DFT results

AlAsInP in R3m by PBEsol+D3(BJ) → calculated band gap 1.30 eV
BiFTe in P6$_{3}$mc by PBEsol → calculated band gap 0.98 eV
GaN$_{4}$Sc$_{2}$Y in Cmmm, -2.4% biaxial strain in the (001) plane by WC → calculated band gap 0.27 eV
W4C2SiGe in P-6m2, on the lattice of Ta4C2SiGe by HSE06 → calculated band gap 0.00 eV